First-principles data

Compound & System & Functional & Remark & Free-surface segregation energy from a substitutional site in bulk W (negative if bound) (solute left where the cleavage finds it) [eV] \\
\hline
bcc W Σ5 (210)[001] symmetrical tilt grain boundary with Mg impurity & areal solute density 1/0.90 nm⁻² & DFT (r2SCAN) & not checked against measurements & -1.57 \\